Calculated properties

* TbMg2 Laves phase, (10-12) surface plane: r2SCAN meta-GGA work function φ 3.3 eV
* Sr4Ni3C5 in C2/m: r2SCAN meta-GGA calculated bandgap energy 0.0 eV
* cubic calcium thorium nitride CaTh3N4 in Pm-3m, no. 221: derived from the RPA on the volume (on r2SCAN's orbitals) thorium mass per unit volume (RPA) 8.60 g/cm³
* Sc6Ni2In in Immm, temperature: 300: Boltzmann equation in PET-MAD, on a structure that the potential relaxed and DFT didn't (remark: without scattering by electrons; metallic, and in good metals electrons carry most of the heat; the lattice part leaves out scattering by electrons, so may be too high) phononic thermal conductivity κ_ph parallel to the crystallographic b axis at 300 K from the BTE with a machine learning potential (MLP) 2.02 W/(m K), lattice thermal conductivity κ_L in the c direction at 300 K from the phonon BTE with a machine learning interatomic potential 1.73 W/(m K)
* orthorhombic intermetallic MgPd8Sn2 in Immm, no. 71: r2SCAN meta-GGA G 44 GPa, modulus of elasticity in tension 119 GPa
* Y6MoO12 in R-3: HSE06 hybrid DFT calculated bandgap energy 3.6 eV
* monoclinic Ag2In2Te3S in C2, no. 5: HSE06 hybrid DFT calculated bandgap energy 1.0 eV
* cubic thallium protactinium fluoride Tl3PaF8 in Pm-3m, no. 221: r2SCAN meta-GGA G 16 GPa, modulus of elasticity in tension 43 GPa
* monoclinic Al2Si2O7 in C2/c, no. 15: HSE06 hybrid DFT calculated bandgap energy 7.2 eV
* tetragonal calcium antimonide Ca2Sb in I4/mmm, no. 139: r2SCAN+rVV10 net magnetic moment μ 0.0 μ_B/atom
* orthorhombic strontium tin sulfide Sr2SnS4 in Ama2, no. 40: a fit to the RPA's screening (on r2SCAN's bands) range-separation parameter μ 1.24 Å⁻¹
* tetragonal intermetallic SrNi4Sn2 in I4/mcm, no. 140: r2SCAN meta-GGA V/N 17 A^3/atom
* InGeTe3 in R-3: G0W0 from r2SCAN (with r2SCAN's spin-orbit coupling added) smallest direct bandgap in single-shot GW (G₀W₀) with spin–orbit effects 1.13 eV, calculated direct QP gap minus fundamental QP gap (G_0W_0, SOC included) 0.06 eV
* triclinic iron nitride Fe2N in P-1, no. 2: r2SCAN meta-GGA G 78 GPa, modulus of elasticity in tension 204 GPa
* monoclinic nickel zinc boride Ni3ZnB2 in C2/m, no. 12: r2SCAN meta-GGA net magnetic moment μ 0.0 μ_B/atom
* rhombohedral intermetallic Th3Pt4 in R-3, no. 148: r2SCAN meta-GGA V/N 23 A^3/atom